Within B3LYP-D4/C-PCM, TS2 for Si–Ge cleavage in Si(OH)$_3$-GeH$_3$ (SiGe cluster model) by HF + H$_3$O⁺ in water (3 further explicit waters, etchant at 1 mol/L, its parts already together, associative path; at this point: Si-Ge breaks) is found to have a Si-Ge distance (bond to the leaving group) of 3.214 Å and a magnitude of the imaginary frequency of 84 cm-1. Within B3LYP-D4/C-PCM, the transition state in the aqueous oxidation of the Si-Ge bond of Si(OH)3-GeH3 (a cluster model of SiGe) by ClO⁻ (3 further explicit waters, etchant at 1 mol/L, one-step oxidation; at this point: Si-O forms, Ge-O forms, Si-Ge breaks and O-Cl breaks) is found to have a Si-Ge distance (bond to the leaving group) of 2.398 Å, a magnitude of the imaginary frequency of 124 cm-1, a Si-O distance (forming bond) of 2.282 Å and an angle between the forming bond and the bond to the leaving group of 78 degrees. the first transition state in the aqueous cleavage of the Si-Ge bond of Si(OH)3-GeH3 (a cluster model of SiGe) by NH2O⁻ (3 further explicit waters, etchant at 1 mol/L, associative path; at this point: Si-O forms) was studied in B3LYP-D4/C-PCM, where its Si-Ge distance (bond to the leaving group) equals 2.385 Å, its magnitude of the imaginary frequency equals 120 cm-1, its Si-O distance (forming bond) equals 2.304 Å and its angle between the forming bond and the bond to the leaving group equals 79 degrees. the second transition state in the aqueous oxidation of the Si-Ge bond of Si(GeH3)2(OH)-GeH3 (a cluster model of SiGe) by H2O2 with F⁻ (3 further explicit waters, etchant at 1 mol/L, its parts already together, multistep oxidation; at this point: Ge-O forms, Si-Ge breaks, O-O breaks and H transfer) was studied in B3LYP-D4/C-PCM, where its Si-Ge distance (bond to the leaving group) equals 2.494 Å and its magnitude of the imaginary frequency equals 515 cm-1. Within B3LYP-D4/C-PCM, the second transition state in the aqueous oxidation of the Si-Ge bond of SiH3-GeH3 (a cluster model of SiGe) by H2O2 with F⁻ (3 further explicit waters, etchant at 1 mol/L, its parts already together, multistep oxidation; at this point: Ge-O forms, Si-Ge breaks, O-O breaks and H transfer) is found to have a Si-Ge distance (bond to the leaving group) of 2.508 Å and a magnitude of the imaginary frequency of 566 cm-1. IM2 in NH$_3$-assisted H2O cleavage of the Si–Ge bond of the SiGe model cluster Si(OH)$_3$–GeH$_3$ in water (3 further explicit waters, etchant at 1 mol/L, associative path; at this point: adduct) was studied in B3LYP-D4/C-PCM, where its Si-Ge distance (bond to the leaving group) equals 2.415 Å. Within B3LYP-D4/C-PCM, the transition state in the aqueous oxidation of the Si-Ge bond of SiH(GeH3)(OH)-GeH3 (a cluster model of SiGe) by ClO⁻ (3 further explicit waters, etchant at 1 mol/L, one-step oxidation; at this point: Si-O forms, Ge-O forms, Si-Ge breaks and O-Cl breaks) is found to have a Si-Ge distance (bond to the leaving group) of 2.399 Å, a magnitude of the imaginary frequency of 99 cm-1, a Si-O distance (forming bond) of 2.348 Å and an angle between the forming bond and the bond to the leaving group of 80 degrees.